{"compound": "HMn3O6", "space_group": "Cm, No. 8", "method": "r2SCAN", "computed Eg [eV]": 0.44}
{"compound": "CaGa10O16", "space_group": "R3m, No. 160", "system": "temperature: 300, mass of: Ca, mass: 24.3", "method": "Boltzmann equation in r2SCAN, with Ca's mass set to 24.3", "orientation-averaged phonon thermal conductivity at room temperature from the Boltzmann transport equation using r²SCAN and a modified mass for one element [W m⁻¹ K⁻¹]": 4.68, "phonon thermal conductivity κph in the highest-κ direction at room temperature, from the Boltzmann equation with r2SCAN and a modified mass for one element [W m⁻¹ K⁻¹]": 5.78, "lattice thermal conductivity along the least conductive direction at room temperature (BTE, r2SCAN, one element's atomic mass modified) [W m⁻¹ K⁻¹]": 4.14, "ratio of κph along the most conductive direction to that along the least conductive at room temperature with one element assigned a different mass (Boltzmann transport, r²SCAN meta-GGA)": 1.40, "κ_lat (avg., isotopically pure, 300 K, r2SCAN-BTE, mass of one element modified) [W m⁻¹ K⁻¹]": 4.70, "mean phonon Γ/ω at room temperature (r2SCAN BTE, atomic mass of one species altered) [%]": 2.70}